Computed values

TmMnGe (Pnma)
functional: r2SCAN
elastic constant (C11): 168 GPa
elastic constant (C12): 59.8 GPa
elastic constant (C13): 46.1 GPa
elastic constant (C22): 160 GPa
elastic constant (C23): 47.7 GPa
elastic constant (C33): 147 GPa

Ba2AuAs2 (C2/m)
functional: r²SCAN+rVV10
volume: 29.4 Å³ per atom

TlAlTe2 (I4/mcm)
functional: r²SCAN+rVV10 shifted to the HSE06 gap
calculated onset above band gap: 0.53 eV
onset of direct absorption at 10 per μm: 2.37 eV
direct absorption at 589 nm: 3.8 per μm
efficiency of an ideal solar cell 0.5 μm thick by direct absorption: 18.5 %

ErIrSn (P-62m)
functional: r2SCAN
unscreened plasma energy of free electrons: 3.63 eV
least unscreened plasma energy over polarisations: 2.94 eV
lowest plasmon: 16.23 eV
sunlight absorbed by an opaque piece: 50 %
daylight through a 10 nm film: 31 %
width of hyperbolic range: 0.00 eV